{"compound": "InCuGa2O4", "space_group": "P-6m2", "method": "GGA-PBEsol", "volume [Å³ per atom]": 12}